Simulation summary

At the HSE level, TlCdBr3 (Pnma) shows a theoretical least direct gap of 3.64 eV, a theoretical band gap with spin-orbit coupling of 3.29 eV and a theoretical least direct gap with spin-orbit coupling of 3.55 eV.
According to r²SCAN, Hf3Ru (Immm) has a states at Fermi level with spin-orbit coupling of 0.84 per eV per atom and a cohesive energy with spin-orbit coupling of 6.42 eV/atom.
According to r²SCAN, CoFeS4 (P2_1/c) has a mean Bader basin volume (Co) of 9.7 Å³, a mean Bader basin volume (Fe) of 9.3 Å³ and a mean Bader basin volume (S) of 15.7 Å³.
At the r2SCAN+U level, Y4NiCr3O12 (P-1) shows an elastic constant (C44) of 119 GPa, an elastic constant (C55) of 89.6 GPa, an elastic constant (C66) of 105 GPa, an elastic constant (C14) of 0.5 GPa, an elastic constant (C15) of -4.1 GPa and an elastic constant (C16) of 4.3 GPa.